Q: What does LDA give for tetragonal Li$_3$PS$_4$ in I-42m?
A: The lowest optical phonon at the zone centre (negative if imaginary) is 90.63 cm⁻¹, the mean electronic relative permittivity is 4.508, the long-wavelength refractive index (mean over directions) is 2.123 and the birefringence (extraordinary less ordinary index) is 0.059.

Task: estimate the PET-OMAD-S (machine-learned potential) result for KNa2P in Pmmn.
Answer: lowest optical phonon at the zone centre (negative if imaginary) 56.41 cm⁻¹

Task: estimate the PET-OMat-S (machine-learned potential) result for Nb4CP2N in P-3m1 (remark: without LO-TO splitting).
Answer: top optical phonon 590 cm⁻¹

Q: What does HSE06 give for V2PdCu in P4/mmm?
A: The density of states within about 0.2 eV of the Fermi level is 0.729 states/eV per atom and the mean Fermi velocity is 3.860 10⁵ m/s.

Task: estimate the r²SCAN result for orthorhombic intermetallic RuIr$_3$ in Pmmm.
Answer: resistivity at 300 K 6.3 μΩ cm

Task: estimate the PBEsol result for tetragonal Ga$_3$CuP$_2$Se$_2$ in P-4m2.
Answer: elastic constant C13 59.83 GPa, elastic constant C33 113.2 GPa, elastic constant C44 50.22 GPa, Poisson's ratio (Hill average) 0.283, longitudinal speed of sound in a polycrystal 5.139 km/s and transverse speed of sound in a polycrystal 2.829 km/s

Q: What does r2SCAN+D3(BJ)-ATM give for monoclinic Al$_2$Au$_2$Se$_3$Te in C2?
A: The mean electron mass is 0.18 electron masses.

Q: What does PBEsol give for tetragonal RaLi$_2$SiS$_4$ in I-42m?
A: The lowest optical phonon at the zone centre (negative if imaginary) is 79.59 cm⁻¹, the mean electronic relative permittivity is 4.719, the long-wavelength refractive index (mean over directions) is 2.172 and the birefringence (extraordinary less ordinary index) is 0.021.

Q: What does SevenNet-l3i5 (machine-learned potential) give for cubic intermetallic TiIrCoAl in F-43m (at 4 GPa)?
A: The volume is 13.4 Å³ per atom.

Task: estimate the WC result for rhombohedral intermetallic Ti$_3$Cd$_2$ in R-3m (on the lattice of Ti3Al2).
Answer: density of states within about 0.2 eV of the Fermi level 1.083 states/eV per atom, spin polarisation near the Fermi level 6.76 % and largest spin moment on one atom 0.697 μB

Task: estimate the PET-MAD-S 1.6 (machine-learned potential) result for orthorhombic intermetallic AuCu$_2$Ag in Pmmm.
Answer: lowest optical phonon at the zone centre (negative if imaginary) 80.23 cm⁻¹

Task: estimate the PBEsol result for cubic NaBaAlH$_6$ (sodium barium aluminum hydride) in F-43m.
Answer: volume 12.1 Å³ per atom

Q: What does LDA give for Al2AsSb in R3m?
A: The hole mass (harmonic mean over directions) is 0.222 m_e.

Q: What does SevenNet-l3i5 (machine-learned potential) give for tetragonal intermetallic NbZn$_2$Mg in P4/mmm?
A: The elastic constant C44 is 68.88 GPa, the Poisson's ratio (Hill average) is 0.332, the longitudinal speed of sound in a polycrystal is 4.963 km/s, the transverse speed of sound in a polycrystal is 2.490 km/s and the elastic Debye temperature is 326.3 K.

Q: What does HSEsol give for tetragonal PbCdGe$_2$P$_4$ in I-4?
A: The density of states within about 0.4 eV of the Fermi level is 0.088 states/eV per atom.

Task: estimate the PET-OMat-S (machine-learned potential) result for tetragonal intermetallic Ti$_3$NbNi$_2$ in P4/mmm.
Answer: volume 14.9 Å³ per atom